WOCl4 on Si(111) whose top Si atoms each carry one H, associative (non-dissociative) adsorption at 0.87 nm⁻²
functional: RPBE-D3//r²SCAN+rVV10
remark: not checked against measurements; the gap nearly closes, so it's sensitive to the cell and method
binding energy to the surface (negative if bound): -0.52 eV

the gas-phase reaction AlEt2Cl → AlEt2 + Cl
functional: a collision-limit estimate on ωB97M-V//PBE0-D3(BJ)
remark: not checked against measurements
log₁₀ of the upper-bound high-pressure-limit rate coefficient in s⁻¹ at 200 °C: -40.8
log₁₀ of the upper-bound high-pressure-limit rate coefficient in s⁻¹ at 300 °C: -30.8
log₁₀ of the upper-bound high-pressure-limit rate coefficient in s⁻¹ at 400 °C: -23.7